First-principles data

Within BLYP+SOC, the Co-Pd compound CoPd in R-3m, rhombohedral (under an applied pressure of 9 GPa) is found to have a theoretical band gap of 0.00 eV. When Pd0.5Co0.5 (alloy) at ambient pressure is measured, the band gap is 0 eV (metallic, no gap).

the U-Rh-Al compound URh5Al2 in I4/mmm, tetragonal was studied in MACE-MPA-0 (machine-learned potential), where its minimum optical phonon frequency ω_min at the Γ point (imaginary modes negative) equals 77.74 cm^-1.

Within MS-B86bl, bismuth nickel oxide (BiNiO3) in R3m, rhombohedral (with the lattice vectors of BiFeO3) is found to have a net magnetic moment μ of 0.20 μB/atom.

Within PET-OMat-S (machine-learned potential), the Co-Cu-Ni compound CoCu2Ni2 in I4mm, tetragonal is found to have an arithmetic mean of the Voigt and Reuss shear moduli of 73.52 GPa, an isotropic Young's modulus in the Voigt–Reuss–Hill (VRH) scheme of 193.7 GPa, an elastic modulus C11 of 302.2 GPa, an elastic modulus C12 of 82.32 GPa, an elastic modulus C13 of 148.4 GPa and an elastic modulus C33 of 226.7 GPa.

Ag4Ga4S6TeSe in P1, triclinic was studied in SCAN0, where its theoretical minimum direct band gap equals 2.821 eV.

Within DFT-HSE06, the Ni-Pb compound Ni3Pb in Pm-3m, cubic (with the lattice vectors of Pd3Pb) is found to have a net magnetic moment μ of 0.50 μB/atom.

Within DFT-PBEsol, the Hf-Ti-Cu compound HfTiCu in Cmmm, orthorhombic is found to have a K0 of 131 GPa.

Ta4MoSSe9 in R3m, rhombohedral was studied in DFT (LDA) (remark: doubtful: it includes the strain energy of another functional's geometry), where its enthalpy of formation equals -0.82 eV/atom.

Within DFT-PBEsol, Y4Rh2Co2BC in I4/mmm (-1.5% uniaxial strain along [001]) is found to have a net magnetic moment μ of 0.02 μB/atom.

platinum bismuth antimonide (Pt16BiSb) in C2/m, monoclinic was studied in PET-OMat-S (machine-learned potential), where its K0 equals 205 GPa.

CTe2 in R-3m was studied in rVV10, where its harmonic mean of the directional hole effective masses equals 0.324 m_0, its elastic modulus C11 equals 13.34 GPa, its elastic modulus C12 equals 9.75 GPa, its elastic modulus C13 equals 1.93 GPa and its elastic modulus C33 equals 38.90 GPa.

Within r²SCAN+D3(BJ), HgB2C8N8 in P-3m1, trigonal (under an applied pressure of 1 GPa) is found to have a cell volume per atom of 15.6 Å3/atom.